First-principles data

Within rev-vdW-DF2, substitutional As at the Al site 4.2 Å below the Al/Ni-terminated NiAl(110) surface is found to have a height h of As above the top atoms of the bare surface of -4.17 Å, a displacement Δr of As from its nominal lattice site of 0.00 Å, a r(As–nearest Ni) of 2.46 Å, a r(As–nearest Al) of 2.92 Å, an As Bader charge of -0.34 e and a maximum displacement of the host atoms of 0.07 Å.
arsenic incorporated at one Si lattice site 2.5 Å beneath the Si-terminated (112) surface of WSi2 (tetragonal) was studied in rev-vdW-DF2, where its height h of As above the top atoms of the bare surface equals -2.48 Å, its displacement Δr of As from its nominal lattice site equals 0.04 Å, its r(As–nearest W) equals 2.60 Å, its r(As–nearest Si) equals 2.65 Å, its As Bader charge equals -0.43 e and its maximum displacement of the host atoms equals 0.22 Å.
As-substituted Al3Ti(110) (Al-terminated, one Al → As, site depth 4.0 Å) was studied in rev-vdW-DF2, where its height h of As above the top atoms of the bare surface equals -3.97 Å, its displacement Δr of As from its nominal lattice site equals 0.01 Å, its r(As–nearest Ti) equals 2.57 Å, its r(As–nearest Al) equals 2.92 Å, its As Bader charge equals -1.32 e and its maximum displacement of the host atoms equals 0.15 Å.
Within rev-vdW-DF2, one arsenic atom replacing a host atom in the outermost atomic plane of the stepped (10-15) face of ruthenium is found to have a height h of As above the top atoms of the bare surface of 0.05 Å, a displacement Δr of As from its nominal lattice site of 0.06 Å, a r(As–nearest Ru) of 2.59 Å, an As Bader charge of -0.20 e and a maximum displacement of the host atoms of 0.10 Å.
As in place of one Al atom 5.8 Å below the Al-terminated RuAl(100) surface was studied in rev-vdW-DF2, where its height h of As above the top atoms of the bare surface equals -5.78 Å, its displacement Δr of As from its nominal lattice site equals 0.01 Å, its r(As–nearest Ru) equals 2.54 Å, its r(As–nearest Al) equals 2.99 Å, its As Bader charge equals 0.02 e and its maximum displacement of the host atoms equals 0.07 Å.
Within rev-vdW-DF2, As-doped stepped Rh(211) (one dopant atom on the Rh site 4.5 Å below the surface) is found to have a height h of As above the top atoms of the bare surface of -4.56 Å, a displacement Δr of As from its nominal lattice site of 0.02 Å, a r(As–nearest Rh) of 2.67 Å, an As Bader charge of 0.20 e and a maximum displacement of the host atoms of 0.04 Å.
Within rev-vdW-DF2, As in place of one Si atom in the top plane of the Si-terminated hexagonal MoSi2(10-11) surface is found to have a height h of As above the top atoms of the bare surface of 0.11 Å, a displacement Δr of As from its nominal lattice site of 0.13 Å, a r(As–nearest Si) of 2.44 Å, a r(As–nearest Mo) of 2.68 Å, an As Bader charge of -0.41 e and a maximum displacement of the host atoms of 0.09 Å.
the As_Ni substitutional defect 3.8 Å beneath the Ni-terminated (100) surface of δ-Ni2Si (As relaxes to an off-site position, axes chosen so that b < a < c) was studied in rev-vdW-DF2 (remark: a host atom moved far off its site), where its height h of As above the top atoms of the bare surface equals -1.87 Å, its displacement Δr of As from its nominal lattice site equals 1.92 Å, its r(As–nearest Ni) equals 2.29 Å, its r(As–nearest Si) equals 2.53 Å, its As Bader charge equals -0.18 e and its maximum displacement of the host atoms equals 1.25 Å.
the Al3Ta(110) slab with one As atom substituted at the Ta site 4.0 Å below its Al-terminated surface (arsenic relaxes away from the ideal site) was studied in rev-vdW-DF2, where its height h of As above the top atoms of the bare surface equals -2.72 Å, its displacement Δr of As from its nominal lattice site equals 1.26 Å, its r(As–nearest Al) equals 2.58 Å, its r(As–nearest Ta) equals 3.01 Å, its As Bader charge equals -1.48 e and its maximum displacement of the host atoms equals 0.92 Å.
one arsenic atom replacing aluminum in the outermost plane of the aluminum-terminated (110) face of gamma-TiAl (indexing convention: 4 atoms per unit cell) was studied in rev-vdW-DF2, where its height h of As above the top atoms of the bare surface equals -0.16 Å, its displacement Δr of As from its nominal lattice site equals 0.16 Å, its r(As–nearest Al) equals 2.63 Å, its r(As–nearest Ti) equals 2.71 Å, its As Bader charge equals -1.44 e and its maximum displacement of the host atoms equals 0.06 Å.
Within rev-vdW-DF2, substitutional As at the Co site 0.1 Å below the Co/Si-terminated CoSi(100) surface (remark: metastable, as the impurity lies lower away from the site) is found to have a height h of As above the top atoms of the bare surface of 0.43 Å, a displacement Δr of As from its nominal lattice site of 0.58 Å, a r(As–nearest Si) of 2.46 Å, a r(As–nearest Co) of 2.55 Å, an As Bader charge of -0.34 e and a maximum displacement of the host atoms of 0.31 Å.
As-substituted PtSi(011) (Si-terminated, one Si → As, site depth 3.1 Å) (b < a < c setting) was studied in rev-vdW-DF2, where its height h of As above the top atoms of the bare surface equals -2.99 Å, its displacement Δr of As from its nominal lattice site equals 0.07 Å, its r(As–nearest Pt) equals 2.50 Å, its r(As–nearest Si) equals 2.97 Å, its As Bader charge equals 0.37 e and its maximum displacement of the host atoms equals 0.21 Å.
Within rev-vdW-DF2, As-doped stepped Ir(211) (one dopant atom on the Ir site 0.7 Å below the surface) (arsenic relaxes away from the ideal site) (remark: metastable, as the impurity lies lower away from the site) is found to have a height h of As above the top atoms of the bare surface of 0.26 Å, a displacement Δr of As from its nominal lattice site of 1.20 Å, a r(As–nearest Ir) of 2.51 Å, an As Bader charge of 0.30 e and a maximum displacement of the host atoms of 0.19 Å.